Calculated properties

hafnon (HfSiO4), boron at the silicon position neighboring an oxygen vacancy defect, charge +2, spin 1/2, about Cs symmetry, nucleus: O with 1 B at 1.41 Å and 1 Hf at 2.25 Å, with the most spin by HSE06 → principal ¹⁷O hyperfine value (smallest in size) 61.1 MHz, principal ¹⁷O hyperfine value (middle in size) 64.9 MHz, principal ¹⁷O hyperfine value (largest in size) -294 MHz, core-polarization part of the isotropic ¹⁷O hyperfine coupling 101 MHz
rutile GeO2 (P42/mnm, no. 136), palladium at the germanium position, charge -1, spin 1/2, about C2h symmetry, nucleus: O with 2 Ge at 1.84 to 1.86 Å and 1 Pd at 1.99 Å, 1.99 Å from the atom with the most spin, mean of 2 alike by HSE06 → principal ¹⁷O hyperfine value (smallest in size) -25.2 MHz, principal ¹⁷O hyperfine value (middle in size) -25.3 MHz, principal ¹⁷O hyperfine value (largest in size) -41.5 MHz, core-polarization part of the isotropic ¹⁷O hyperfine coupling 3.48 MHz
rocksalt MgO, scandium at the magnesium position neighboring scandium at the magnesium position, charge 0, spin 1, about D2h symmetry, nucleus: O with 5 Mg at 2.06 to 2.13 Å and 1 Sc at 2.17 Å, 2.17 Å from the atom with the most spin, mean of 4 alike by HSE06 → principal ¹⁷O hyperfine value (smallest in size) -1.12 MHz, principal ¹⁷O hyperfine value (middle in size) -1.36 MHz, principal ¹⁷O hyperfine value (largest in size) -5.70 MHz, core-polarization part of the isotropic ¹⁷O hyperfine coupling 0.62 MHz
antiferrodistortive SrTiO3, magnesium at the titanium position neighboring a hydrogen interstitial, charge 0, spin 1/2, about C1 symmetry, nucleus: O with 1 H at 1.82 Å, 1 Ti at 1.86 Å, 1 Mg at 2.07 Å and 3 Sr at 2.71 to 2.92 Å, 2.76 Å from the atom with the most spin by HSE06 (remark: this charge is never the stable one; some of the distortion may be the host's own) → principal ¹⁷O hyperfine value (smallest in size) -2.03 MHz, principal ¹⁷O hyperfine value (middle in size) -2.22 MHz, principal ¹⁷O hyperfine value (largest in size) -27.5 MHz, core-polarization part of the isotropic ¹⁷O hyperfine coupling 7.19 MHz
zincite (ZnO), sulfur at the oxygen position neighboring a zinc vacancy defect, charge -1, spin 1/2, about Cs symmetry, nucleus: O with 4 Zn at 1.96 to 1.99 Å, 3.59 Å from the atom with the most spin, mean of 2 alike by HSE06 (remark: this charge is never the stable one) → principal ¹⁷O hyperfine value (smallest in size) -0.42 MHz, principal ¹⁷O hyperfine value (middle in size) -0.47 MHz, principal ¹⁷O hyperfine value (largest in size) -12.1 MHz, core-polarization part of the isotropic ¹⁷O hyperfine coupling 3.30 MHz
monoclinic HfO2 (P21/c), Al on Hf's site next to Nb on Hf's site, charge -1, spin 1/2, about C1 symmetry, nucleus: O with 1 Nb at 2.02 Å and 2 Hf at 2.08 to 2.12 Å, 2.02 Å from the atom with the most spin by HSE06 → principal ¹⁷O hyperfine value (smallest in size) -3.72 MHz, principal ¹⁷O hyperfine value (middle in size) 6.26 MHz, principal ¹⁷O hyperfine value (largest in size) 8.81 MHz, core-polarization part of the isotropic ¹⁷O hyperfine coupling 0.82 MHz
α-Al2O3 (R-3c), Hf on Al's site next to Hf on Al's site, charge -1, spin 1/2, about Ci symmetry, nucleus: O with 2 Al at 1.74 to 1.83 Å and 2 Hf at 2.09 to 2.11 Å, 2.09 Å from the atom with the most spin, mean of 2 alike by HSE06 → principal ¹⁷O hyperfine value (smallest in size) 4.03 MHz, principal ¹⁷O hyperfine value (middle in size) 4.34 MHz, principal ¹⁷O hyperfine value (largest in size) -7.34 MHz, core-polarization part of the isotropic ¹⁷O hyperfine coupling 2.90 MHz
hexagonal La2O3 (P-3m1, no. 164), nitrogen at the oxygen position neighboring strontium at the lanthanum position, charge +3, spin 1/2, on the O site with 4 La at a mean 2.39 Å, about C1 symmetry, nucleus: O with 6 La at 2.60 to 2.80 Å, 3.23 Å from the atom with the most spin by HSE06 → principal ¹⁷O hyperfine value (smallest in size) -0.02 MHz, principal ¹⁷O hyperfine value (middle in size) -0.07 MHz, principal ¹⁷O hyperfine value (largest in size) -4.72 MHz, core-polarization part of the isotropic ¹⁷O hyperfine coupling 1.18 MHz
rutile SnO2, carbon at the oxygen position, charge +3, spin 1/2, about C1 symmetry, nucleus: O with 3 Sn at 2.03 to 2.12 Å, 2.75 Å from the atom with the most spin by HSE06 (remark: this charge is never the stable one; a lower, rearranged state exists) → principal ¹⁷O hyperfine value (smallest in size) -16.0 MHz, principal ¹⁷O hyperfine value (middle in size) -16.4 MHz, principal ¹⁷O hyperfine value (largest in size) -44.3 MHz, core-polarization part of the isotropic ¹⁷O hyperfine coupling 7.53 MHz
baddeleyite (ZrO2), silicon at the zirconium position neighboring titanium at the zirconium position, charge +1, spin 1/2, about C1 symmetry, nucleus: O with 3 Zr at 2.12 to 2.24 Å and 1 O at 2.14 Å, with the most spin by HSE06 (remark: a lower, rearranged state exists) → principal ¹⁷O hyperfine value (smallest in size) 8.21 MHz, principal ¹⁷O hyperfine value (middle in size) 8.86 MHz, principal ¹⁷O hyperfine value (largest in size) -260 MHz, core-polarization part of the isotropic ¹⁷O hyperfine coupling 77.0 MHz
α-quartz SiO2 (P3221), Ga on Si's site next to Ge on Si's site, charge 0, spin 1/2, about C1 symmetry, nucleus: O with 1 Si at 1.62 Å and 1 Ge at 1.71 Å, 2.8 Å from the atom with the most spin by HSE06 (remark: HSE06, which gave the structure, may spread the hole too far) → principal ¹⁷O hyperfine value (smallest in size) 7.19 MHz, principal ¹⁷O hyperfine value (middle in size) 7.41 MHz, principal ¹⁷O hyperfine value (largest in size) -12.3 MHz, core-polarization part of the isotropic ¹⁷O hyperfine coupling 5.19 MHz
monoclinic Ga2O3, fluorine at the oxygen position neighboring lithium at the gallium position, charge +2, spin 3/2, on the Ga site with 4 O at a mean 1.84 Å and the O site with 4 Ga at a mean 2.01 Å, about Cs symmetry, nucleus: O with 3 Ga at 1.86 to 1.97 Å, 4.91 Å from the atom with the most spin, mean of 2 alike by HSE06 (remark: the ground state is unsure) → principal ¹⁷O hyperfine value (smallest in size) -4.63 MHz, principal ¹⁷O hyperfine value (middle in size) -4.71 MHz, principal ¹⁷O hyperfine value (largest in size) -28.7 MHz, core-polarization part of the isotropic ¹⁷O hyperfine coupling 6.74 MHz